{"formula": "BaFe(SeO4)2", "sg": "P-1", "xc": "r²SCAN+U", "volume magnetization μ0M [T]": 0.28}